ML antimonene on a NiAl(110) electrode was studied in r2SCAN+rVV10, where its unrelaxed W$_{sep}$ equals 1.14 J/m^2, its height of the monolayer above the substrate surface equals 2.42 angstrom, its work function Φ of the contact equals 4.89 eV and its vacuum-level shift ΔE$_{vac}$ upon sheet adsorption equals -0.665 eV.